hafnium zirconium titanium nitride Hf2ZrTiN2 [P2/m], m/n superlattice, m = 2, n = 2
functional: DFT (r2SCAN)
mean separation ⟨d⟩ between zirconium and its 3 closest neighbors: 2.249 Å
mean separation ⟨d⟩ between titanium and its 3 closest neighbors: 2.183 Å